Compound; Symmetry; System; Theory; Energy difference ΔE with respect to the unstrained lattice [meV atom⁻¹]; Average of the two in-plane principal stresses (tension taken as positive) [GPa]
wurtzite InP; P6_3mc; (0001)-plane biaxial strain: +2%; rSCAN; 9.215; 2.808